Computed values

[DFT-r2SCAN] AgCuAl4(11-20) slab (P3m1), 5.7 Å thick (remark: doubtful: the cells may differ in a second way, such as a distortion that only some of them made, so their differences needn't come from the stated change): mean nearest-neighbour (NN) spacing = 2.554 Å
[DFT-PBEsol] Ti3MoGa2(110) slab (P4/mmm), 6.8 Å thick: E_surf = 2.1 J/m2
[HSE12s] γ′-TaCo3, Ru replacing Ta (RuTa), site fraction 1/8: density of states N(E) averaged over approximately E_F ± 0.4 eV = 0.422 states/eV per atom
[optPBE-vdW] cubic perovskite BaMoO3 (Pm-3m), Hf replacing Mo (HfMo), site fraction 1/8 (remark: doubtful: it includes the strain energy of another functional's geometry): ΔE_sub = -4.6 eV
[DFT-r2SCAN] Al2GaB3N6 (P31m): lattice constant a = 4.961 Å, c-axis length = 4.701 Å, ρ_calc = 3.980 g/cm^3, mean nearest-neighbour (NN) spacing = 1.646 Å, minimum interatomic distance = 1.513 Å
[DFT-HSE06] ScGe2 (Cmcm), As replacing Ge (AsGe) (next to 2 Ge and 6 Sc), site fraction 1/36 (remark: doubtful): density of states N(E) averaged over approximately E_F ± 0.4 eV = 0.290 states/eV per atom
[DFT-PBEsol] Y2GaSi2, (100) thin film, around 8 Å in thickness, indices relative to the ordered structure's axes, outermost Y exchanged for Tb: magnetic moment = 1.2 μB per atom
[DFT-r2SCAN] PdAl (P213), Ga substituting for Al, 1 in 16: density of states N(E) averaged over approximately E_F ± 0.4 eV = 0.262 states/eV per atom
[DFT (LDA)] Ca2LaGa6 (P-31m), neutral vacant Ga site (VGa), 54-atom supercell, referenced to the pure elements (remark: doubtful: it includes the strain energy of another functional's geometry): E_form = 2.0 eV
[r2SCAN+SOC] La2Fe2GeSi (P4mm), Sn replacing Si (SnSi), site fraction 1/4: density of states N(E) averaged over approximately E_F ± 0.4 eV = 0.835 states/eV per atom
[DFT-PBEsol] MgAg2SnSe4 (C2): median of the optical transition energies = 3.389 eV
[rVV10] AsP (C2/m): mean spacing of neighbouring layers = 3.905 Å
[DFT-PBEsol] Mo2Al2B7C (P1), intermediate defect pair: density of states N(E) averaged over approximately E_F ± 0.4 eV = 0.270 states/eV per atom, pair association energy (negative favors association) = 0.002 eV
[DFT-PBEsol] Sc2InS(11-20) slab (R3m), 3.5 Å thick: E_surf = 1.2 J/m2
[DFT-r2SCAN] FePt2(10-10) slab (P-62m), 12.7 Å thick: mean nearest-neighbour (NN) spacing = 2.600 Å, height difference between the highest and lowest nuclei in the film = 11.00 Å, minimum interatomic distance = 2.528 Å
[RS-DDH] BaPtAs2O8 (C2/m), Sn replacing As (SnAs), site fraction 1/6 (remark: doubtful): theoretical maximum gap around the Fermi energy = 2.347 eV